Calculated properties

[DFT (PBEsol)] ScZr2Al6 in P6/mmm: incompressibility = 106 GPa
[HSE06 hybrid DFT] TiCu3 in Fm-3m: incompressibility = 140 GPa
[PET-OMat-S (machine-learned potential)] NaLaTe2 in P-3m1: incompressibility = 25 GPa
[DFT (PBEsol)] TaVSn in Imma: incompressibility = 174 GPa
[HSE06 hybrid DFT] NaInTiF6 in P312: incompressibility = 21 GPa
[PET-OMAD-S (machine-learned potential)] CsNa2YCl6 in R3: incompressibility = 16 GPa
[PET-OMat-S (machine-learned potential)] Zn3InAlSe6 in R3: incompressibility = 37 GPa
[PET-OMat-S (machine-learned potential)] HfZr2Pd in P4/mmm: incompressibility = 113 GPa